DFT results

compound & space group & system & functional & calculated bandgap energy [eV] & experiment \\
\hline
MoNbW₂ & Pmmm, #47 & - & PW91 & 0.00 & - \\
GaS₃Sc & P3m1, #156 & at a pressure of 1 GPa & HSEsol & 2.34 & - \\
AsMg₃N & Pnma, #62 & - & HSE06@PBE & 2.32 & - \\
ordered PdSn₀.₇₅Si₀.₂₅ & R3, #146 & - & PBE & 0.00 & - \\
hafnium oxysulfide & P2₁3, #198 & +0.75% biaxial strain parallel to (001) & PBEsol & 2.69 & - \\
Al₂AsGa₂P₃ & Pm, #6 & -0.8% [100] uniaxial strain & HSE06@PBE & 1.90 & - \\
AuLi₂Sb & F4̄3m, #216 & in the Li₂AgSb lattice & r2SCAN+D4 & 0.00 & - \\
ordered Mg₀.₅Zn₀.₅O & P3m1, #156 & - & r²SCAN & 2.13 & Mg0.5Zn0.5O (alloy): band gap = 4.5 eV (film, metastable solid solution) \\